Calculated properties

Q: What does r2SCAN on r2SCAN+rVV10 geometries give for an unsupported 6-cation-layer HfO2 (101) slab cleaved from the tetragonal P42/nmc phase (indexed on a 3.6 × 3.6 × 5.2 Å cell, bare, doped with 1 Nb for Hf and 1 N for O per 45 Å² cell, dopants in the outermost cation layer) (remark: not checked against measurements; the doped film is only metastable)?
A: The solution energy (taking up monoclinic NbON and giving off monoclinic HfO2) is 0.217 eV per Nb and the doping-induced change in the vacuum level difference (dopant-side surface minus opposite surface) is -0.09 eV.